DFT results

amorphous gallium zinc oxide with an atomic Ga:Zn ratio of 2:1, O atom (neighbours Ga at 1.85 Å (which has 4 O), Ga at 1.94 Å (5 O), Ga at 1.99 Å (4 O), Ga at 2.25 Å (5 O)), defect-free, quenched sample 4, 1 eV broadening, energy scale calibrated to ZnO's measured peak / r2SCAN with half a core hole (remark: not checked against measurements; a learned potential made the glass) / O K-edge absorption cross section at the 1st of 4 peaks 1.24 Mb / O K-edge absorption cross section at the 2nd of 4 peaks 1.02 Mb / O K-edge XANES intensity at the top of peak 3 of 4 (as a cross section) 1.15 Mb / oxygen K-edge X-ray absorption cross section at peak 4 of 4 0.46 Mb
clean NiAl(110) surface, ordered monolayer of the thiol C11H24S (R-SH → RS* + ½ H2, R = undecyl), 4.33 molecules per nm², 1 per cell / rev-vdW-DF2 (remark: this kind of calculation missed its lab check; such changes were mostly too negative) / work function change upon coating -1.23 eV
isolated F atom on unsupported monolayer WSe2 (1H phase) with one upper-surface Se vacancy, at the transition state for passing through / HSE06-D3(BJ) on r2SCAN+rVV10 geometries (remark: bonds of the sheet break open) / magnetic moment from the integrated net spin density 1 Bohr magnetons / calculated Γ-point energy gap Eg in a supercell with 80 sheet atoms 1.25 eV
a bilayer of MoSiGeN4 (N-Ge-N-Mo-N-Si-N from the bottom) on WSi2N4 midway between AbBcBbA BaAcAaB and AbBcBbA CbBaBbC stacking, sites lettered from the bottom, anions in capitals, strained to a common lattice / HSE06-D3(BJ) on r2SCAN+rVV10 geometries (remark: not checked against measurements) / electrostatic potential step Δφ across the slab (vacuum above minus below) 596.5 mV